Simulation summary

formula	space group	system	theory	remark	result
gas-phase reaction TeH(iPr) → Te + C3H8	-	-	CCSD(T)//PBE0-D3(BJ)	not checked against measurements; spin-orbit coupling is treated only roughly	ΔrH(298 K) 73.9 kJ mol⁻¹
aqueous etch step in which OH⁻ breaks the Si-N bond of Si(NH2)2-NH in silicon nitride modeled as the ring cluster Si(NH2)2NH(SiH2NH)2	-	3 extra explicit H2O, [etchant] = 1 M, associative pathway	ωB97M-V/SMD//B3LYP-D4	this method missed its lab check; ωB97M-V's Si-N barriers are far below those from measured etch rates	ΔE‡_elec(gas) contribution to ΔG‡ (25 °C) 27.7 kJ mol⁻¹; solvation part of ΔG_act (continuum model, T = 25 °C) -34.8 kJ mol⁻¹; ZPE part of the Gibbs barrier (25 °C) 14.8 kJ mol⁻¹; thermal correction to ΔH‡ at 25 °C (ZPE not included) -6.7 kJ mol⁻¹; entropic contribution (−TΔS‡) to the Gibbs free energy of activation at 25 °C 68.3 kJ mol⁻¹
polar Pca2₁ Hf0.5Zr0.5O2 containing Ca on 6.25% of cation sites together with compensating O-site vacancies on 3.12% of O sites	-	0 GPa, Hf15Zr15Ca2O62 quasirandom supercell, single configuration	DFT-LDA	not checked against measurements	unit-cell parameter a 5.201 Å; lattice constant b 5.002 Å; lattice parameter c 5.055 Å
wurtzite ZnO	P63mc	vacancy of O next to a vacancy of Zn, charge +2, spin 1, about Cs symmetry, nucleus: O with 4 Zn at 1.95 to 1.98 Å, 3.04 Å from the atom with the most spin, mean of 2 alike, the higher in isotropic coupling's size of 2 such	HSE06 hybrid DFT	-	principal component of A(¹⁷O) with the smallest absolute value 1.01 MHz; ¹⁷O HFC principal value Aii (second largest in magnitude) 1.03 MHz; ¹⁷O principal hyperfine coupling constant (largest in magnitude) -7.68 MHz; core-polarization contribution to the ¹⁷O isotropic hyperfine coupling constant 2.40 MHz
α-cristobalite SiO2(101) with 4.9 Q3 silanols per nm²	-	etch step (*O)3Si(OH) + HCl(g) + H2O(g) → (*O)3SiCl + H2O(g) + H2O(g) (HCl replacing OH, with H2O as the proton's relay), 1.63 nm² surface cell	HSE06-D3(BJ)//r2SCAN+rVV10	not checked against measurements	total adsorption energy of both molecules before reaction, negative if bound -1.35 eV; ΔE_rxn (separated reactants → separated products) 0.11 eV; reaction energy from the separated reactants to the adsorbed products, before desorption -0.32 eV; total desorption energy of both volatile products 0.43 eV
CH3CH2OH* + Cl* → CH3CH2O* + HCl* step on the (0001) surface of Co	-	-	r2SCAN+rVV10//rev-vdW-DF2	the same calculation in rev-vdW-DF2 missed its lab check	transition-state energy relative to the separately adsorbed reactants 1.13 eV
the aqueous conversion of [In(C5H7O2)(H2O)4]²⁺ (octahedral, singlet, ligand bound by 2 carbonyl O) to [In(C5H7O2)(H2O)5]²⁺ (capped trigonal prismatic, singlet, ligand bound by 2 carbonyl O)	-	balanced by liquid water; ligand, in any protonation state: acetylacetonate	ωB97M-V/SMD//B3LYP-D4 with no outer waters	not checked against measurements; a structure keeps a stray imaginary mode	standard Gibbs energy change at 25 °C 14.2 kJ mol⁻¹
reaction Sc(acac)3* → Sc(acac)2* + acac* on Sc/Si-terminated ScSi(010) (axes c < a < b)	-	acac: acetylacetonate	RPBE//rev-vdW-DF2	this method puts whole depositions too far uphill; the program warned about an electronic state	reaction energy relative to isolated adsorbed species, without coadsorbate interactions -0.73 eV
GaAs (F-43m) with C on 1.56% of the As sites (3.4×10²⁰ cm⁻³)	-	periodic array of neutral dopants, at the undoped r2SCAN lattice, no spin-orbit coupling	r2SCAN meta-GGA	not checked against measurements	valence-band shift ΔEv relative to the undoped crystal, aligned at the host cores 0.014 eV; VBM spectral weight 99 %; C share of the VB edge 0.9 %; conduction-band shift ΔEc relative to the undoped crystal, aligned at the host cores -0.067 eV; Bloch spectral weight of the CB edge 92 %; percentage contribution of carbon to the conduction band minimum (CBM) 1.9 %
F atom loss from gaseous C2F3 to form C2F2	-	parent molecule: trifluorovinyl radical	CCSD(T)//ωB97X-D3(BJ)	not checked against measurements	bond cleavage energy at 0 K 3.12 eV
Si(100)-(2×1):OH,H (one pair per dimer, OH confined to one side of the dimer row)	-	reaction aniline → NHPh* + H* (by N-H scission, opening one of the surface's Si-Si bonds), A = 1.18 nm², P = 10 Pa	transition-state theory on HSE06-D3(BJ)//r2SCAN+rVV10	r2SCAN+rVV10 missed its lab check on sticking probabilities; the saddle covers only part of the step	Arrhenius activation energy of the reaction from the adsorbed state at 250 °C 1.22 eV; log10 of the first-order rate constant for reaction of the adsorbed species, in s⁻¹, at 250 °C 1.1; log10 of the reverse rate constant in s⁻¹ at 250 °C 0.5; log10(r_fwd / s⁻¹) per site at 250 °C, reverse reaction neglected -5.3
cristobalite-like GeSe2	I-42d, no. 122	O_Se	DD-RSH-CAM	a further charge may be stable; the carriers may be the host's own	lowest charge state that is stable -2 e
N on O's site in amorphous In-Ga oxide (In:Ga = 1:2)	-	at an O site originally bonded to Ga at 1.88 Å, Ga at 1.94 Å, Ga at 2.03 Å, Ga at 2.07 Å	HISS	a learned potential made the glass; not checked against measurements, and a related check on crystals missed; a single hole may be bound too weakly; one site in one model	(0/+) charge transition level below the CBM 1.30 eV; (-/0) charge transition level below the CBM 1.60 eV; (0/+) charge transition level above the VBM 2.70 eV; (-/0) charge transition level above the VBM 2.41 eV
an extra Rb atom in amorphous Si3N4	-	charge +1, mean over cells' lowest sites	r2SCAN meta-GGA	this method missed its lab check; a learned potential made the glass; the guest binds to a flaw of the glass in some cells	shortest Rb–X distance (X = any atom) 2.62 Å
an isolated pair of neutral Al and Ga atoms	-	lowest electronic state found, relative to the separate atoms	scalar-relativistic MP2	not checked against measurements	energy relative to the separated atoms at R = 0.5 Å 796.0 eV; energy relative to the separated atoms at R = 0.6 Å 469.1 eV; energy relative to the separated atoms at R = 0.7 Å 276.1 eV; energy relative to the separated atoms at R = 0.8 Å 162.4 eV; energy relative to the separated atoms at R = 0.9 Å 98.88 eV; energy relative to the separated atoms at R = 1 Å 62.97 eV
CH3NCH2CH2N* dissociation to CH2NCH2CH2N* + H* on the NiAl(110) surface exposing both Al and Ni	-	-	r2SCAN+rVV10//rev-vdW-DF2	the same calculation in rev-vdW-DF2 missed its lab check	activation barrier relative to the adsorbed reactant 1.17 eV